{"formula": "CoNiSi4", "sg": "P4/mmm", "case": "(001) in-plane biaxial strain of -1.5%", "xc": "PBE", "mean density of states in a window of roughly ±0.2 eV centred on E_F [states/eV per atom]": 0.186}
{"formula": "AsB6N3P2", "sg": "Cm", "xc": "PBEsol", "shortest B nearest-neighbour distance [angstrom]": 1.559, "longest B–neighbour distance in the first coordination sphere [angstrom]": 1.907}
{"formula": "InGaAl2P4", "sg": "R3m", "case": "-3% biaxial strain in the (0001) plane", "xc": "GFN1-xTB (tight binding)", "total energy per atom referenced to zero strain [meV per atom]": 19.66, "average in-plane normal stress (+ tensile, − compressive) [GPa]": -4.833}
{"formula": "GeO4Si", "sg": "C2", "case": "-3% [001] uniaxial strain", "xc": "PBE+D3", "volume per atom [Å^3/atom]": 15}